Calculated properties

Crystal, Space group, Case, Method, Remark, ω_max(Γ) [cm^-1]
Al4Ta3, Immm, -, PET-OMat-S (machine-learned potential), without LO-TO splitting, 407
AlNiCo2, P4/mmm, -, HSE06 hybrid DFT, without LO-TO splitting, 336
InRu2Pa, Fm-3m, +1.6% (001) biaxial strain, PET-MAD-S 1.6 (machine-learned potential), without LO-TO splitting, 167
CuAuK2Te2, C2/m, -, PET-OMat-S+D3(BJ) (machine-learned potential), without LO-TO splitting, 265
Pt3ReY2Si4, P-4m2, -, GGA-PBEsol, without LO-TO splitting, 422
Y2Sb, P4/nmm, -, PET-MAD-S 1.6 (machine-learned potential), without LO-TO splitting, 189
Ag2Pd2SbAs, P4mm, -, SevenNet-l3i5 (machine-learned potential), without LO-TO splitting, 173
TlIBr6, R-3m, -, r2SCAN meta-GGA, without LO-TO splitting, 220
NiSr2SO6, I4/m, -, SevenNet-0+D3(BJ) (machine-learned potential), doubtful; without LO-TO splitting, 754
Al5AuMoNb, Pmm2, -, GGA-PBEsol, without LO-TO splitting, 376
ordered Hg0.5Zn0.5Se, P6_3mc, -, Stillinger-Weber (force field), without LO-TO splitting, 317
GaRhLi2, F-43m, +1.2% (001) biaxial strain, GGA-PBEsol, without LO-TO splitting, 439
MoTaHf2S8, P3m1, -, rVV10, without LO-TO splitting, 343
CdZn4La6Si, Cmmm, -, GGA-PBEsol, without LO-TO splitting, 234
ordered In1.5Al0.5O3, Cmc2_1, -, GGA-PBEsol, without LO-TO splitting, 770
Cu3Pt2Ir, Pmmm, -, GGA-PBEsol, without LO-TO splitting, 230